Computed values

silylated SiO₂ (α-cristobalite, (101) face) with 2.4 –OSi(CH₃)₃ and 2.4 residual OH per nm², surface C atom (bonded to 3 H, and to Si of the adsorbate; 0.8 Å below the adsorbate-free surface's top heavy atom) beside reacted SiF4 (split into CH3F3Si (with CH3 from the slab, with no bond to the surface) and F (on Si)), coverage 0.61 per nm² | r2SCAN on r2SCAN+rVV10 geometries (remark: one of several forms of this termination; other products may be lower) | ground-state Bader charge of C -0.82 e | net Bader charge of the core-ionized carbon atom, core-hole charge included -1.43 e